monoclinic HfO2 (space group P21/c), interstitial Ta, net spin 0 μB at charge +5 and 1 μB at charge +4 by HISS (remark: the same atoms are lower as another defect; an unsure charge correction; such barriers missed their lab check, and real ones can be far lower) -> classical capture barrier from the configuration-coordinate curves (electron capture at charge +5) 2.14 eV, Marcus capture barrier (electron capture at charge +5) 2.05 eV